Calculated properties

Compound	Case	Method	Remark	Result
clean (010) face of orthorhombic NiSi (Pnma, shortest axis b)	Si atom (bonded to H and 3 Cl, and to Si of the surface) of intact adsorbed SiHCl3, surface concentration Γ = 0.89 nm⁻²	PBEsol ΔSCF on r2SCAN+rVV10 geometries	not checked against measurements; the thin slab distorts; the surface is metastable, as it has a lower form; at best metastable, as a reacted form is lower	core-level Si 2p3/2 binding-energy shift (relative to Si bonded to H and 3 Cl in gaseous SiHCl3, after adding the adsorbate-free surface's work function) -3.41 eV
5-coordinate surface site on α-AlF3(01-12)	reaction Al(N2H4)* + 3 F* → Al vacancy + AlF3(N2H4)(g) at a top Al atom (originally bonded to 5 F), cell area 1.92 nm²	r2SCAN+rVV10	not checked against measurements	desorption energy of the etch product 6.34 eV